First-principles data

PET-OMat-S (machine-learned potential) predicts that the Au$_{9}$Ti (010) surface in No. 12 (4.0 Å thin film) has a surface energy per unit area of 0.90 J/m^2.
DD-r2SCANH predicts that a neutral Zr vacancy in Y2ZrO5 in C2/c (32-atom cell) (remark: doubtful: a hybrid seldom loses a moment, so this one has probably kept a false state from its start) has a computed maximum bandgap in the neighbourhood of the Fermi energy of 3.621 eV, a computed electronic gap between occupied and empty levels of 3.621 eV, a net μ$_{spin}$ per cell of 0.000 Bohr magnetons and a largest atomic spin magnetic moment of 0.000 Bohr magnetons.
PBEsol gives Zn$_{4}$BeS$_{5}$ in No. 160 (remark: without LO-TO splitting) a highest phonon wavenumber at q = 0 (without LO–TO splitting) of 595 1/cm.
r²SCAN predicts that the ZnZr$_{6}$Sb$_{2}$ (10-10) surface in No. 189 (13.2 Å thin film) has a DOS within ~0.2 eV of E$_{F}$ of 0.931 states/eV per atom.
OFR2 gives Se$_{S}$ (site 2 of 6) in ordered HfS$_{1.2}$Te$_{0.8}$ in No. 156 (1 out of 18) (remark: doubtful: the average over energy may be far from the value at the Fermi level itself, and can even change the other way) a DOS within ~0.4 eV of E$_{F}$ of 0.238 states/eV per atom.
LDA predicts that V$_{Rh}^{0}$ in Cu$_{4}$RhTi in No. 216 (24-atom cell, chemical potentials of the pure elements) (remark: doubtful: it includes the strain energy of another functional's geometry) has a formation energy E$_{f}$ of 2.61 eV.
PBEsol predicts that Ag$_{Mg}$ (site 1 of 3) in Ga$_{3}$Zr$_{2}$Mg$_{3}$ in No. 47 (1 out of 12) has a substitutional energy of -0.25 eV.
PET-MAD-S 1.6 (machine-learned potential) gives ordered AgBS$_{0.5}$Se$_{1.5}$ in No. 5 a bulk modulus of 73 GPa.
HSE06 predicts that the (100) surface of Ra2MgF6 in I4/mmm (4.1 Å film) has a VBM depth below vacuum of 9.30 eV.
r²SCAN gives the (001) surface of Ca4IrCu in C2/c (5.3 Å film) a ⟨d$_{NN}$⟩ of 2.780 Å, a slab thickness between the outermost nuclei of 4.351 Å and a min. internuclear distance of 2.488 Å.
r²SCAN gives the (100) surface of In4GaNAs4 in I-4 (4.5 Å film) a VBM depth below vacuum of 4.86 eV.
r²SCAN predicts that the (100) surface of Hf3NiGe2 in Pnma (5.3 Å film) has a DOS within ~0.2 eV of E$_{F}$ of 0.738 states/eV per atom.
r²SCAN predicts that K2AuAgO4 in Amm2 has a computed VBM–CBM gap of 1.03 eV.
HSE06 gives the Al$_{5}$Cu (101) surface in No. 123 (8.2 Å thin film) a DOS within ~0.2 eV of E$_{F}$ of 0.356 states/eV per atom.
HSE06 predicts that Al$_{3}$Co in No. 2 has a DOS within ~0.4 eV of E$_{F}$ of 0.199 states/eV per atom.
PBEsol gives InFe$_{2}$Hf$_{3}$ in No. 123 a DOS within ~0.2 eV of E$_{F}$ of 0.703 states/eV per atom, a Hill-averaged shear modulus G$_{H}$ of 67.42 GPa, a VRH Young's modulus of 173.9 GPa, a stiffness matrix element C11 of 286.2 GPa, a stiffness matrix element C12 of 71.69 GPa and a stiffness matrix element C13 of 81.17 GPa.
HISS predicts that AlFe$_{2}$Si in No. 123 has a DOS within ~0.2 eV of E$_{F}$ of 0.230 states/eV per atom and an average electron speed at the Fermi level of 6.762 10⁵ m/s.
AM05 gives Li$_{Hg}$ (site 1 of 8) in ordered HgSe$_{0.5}$Te$_{0.5}$ in No. 160 (4.17% Li-doped) a computed electronic gap between occupied and empty levels of 0.000 eV.
HISS gives Mg4AgCu in I422 a computed VBM–CBM gap of 0.00 eV.
r2SCAN+SOC predicts that Hf$_{Ti}$ in ordered TiIn$_{0.5}$Ga$_{0.5}$ in No. 123 (1 out of 16) has a substitutional energy of 0.14 eV.
HISS predicts that the RhGe$_{4}$ (10-10) surface in No. 152 (8.9 Å thin film) has a work function Φ of 4.60 eV.
vdW-DF2 predicts that the (110) surface of Rb2Co2NiS4 in Fmmm (4.9 Å film) has a largest atomic spin magnetic moment of 1.796 Bohr magnetons.
HSE06 gives the (11-20) surface of CuGePSe in R3m (5.8 Å film) a work function Φ of 5.63 eV.
r²SCAN predicts that InTl$_{4}$I$_{5}$ in No. 71 (remark: doubtful) has a harmonic mean of the directional hole effective masses of 0.543 mₑ.
r²SCAN gives V$_{Cd}^{0}$ in CdCuCsSe$_{2}$ in No. 12 (30-atom supercell) an average outward breathing displacement of the defect's nearest neighbours of -0.371 Å and a largest displacement of a host atom of 1.438 Å.
rev-vdW-DF2+U+SOC predicts that filled skutterudite Ru$_{4}$NdSb$_{12}$ has a DOS within ~0.4 eV of E$_{F}$ of 0.482 states/eV per atom, a largest atomic spin magnetic moment of 2.894 Bohr magnetons and a maximum absolute site-resolved orbital moment m$_{orb}$ of 1.561 Bohr magnetons.
r2SCAN+rVV10 predicts that Sn$_{In}$ (site 1 of 7) in In$_{7}$As$_{2}$Sb$_{5}$ in No. 1 (1 out of 14) (remark: doubtful: it includes the strain energy of another functional's geometry) has a substitutional energy of 0.80 eV.
HSE06+D3(BJ) gives V$_{3}$TaTe$_{8}$ in No. 166 a computed VBM–CBM gap of 0.00 eV.
HSE06 predicts that a film with its surfaces parallel to the (101) planes of Co$_{2}$BaN$_{2}$ (approximately 8 Å thick, indexed in the unit cell of the ordered structure) has a work function Φ of 3.57 eV.
r2SCAN+D3(BJ)-ATM predicts that V$_{C}^{0}$ in CuNb$_{2}$C MAX phase (32-atom cell, chemical potentials of the pure elements) has a formation energy E$_{f}$ of 2.52 eV.
r²SCAN predicts that Si$_{Ge}$ in beta-MoGe$_{2}$ (1 out of 18) has a DOS within ~0.4 eV of E$_{F}$ of 0.193 states/eV per atom.
HISS gives V$_{Sn}^{0}$ (8-fold site) in Sn$_{3}$AuPt$_{4}$La$_{2}$ in No. 115 (30-atom supercell) a DOS within ~0.4 eV of E$_{F}$ of 0.435 states/eV per atom.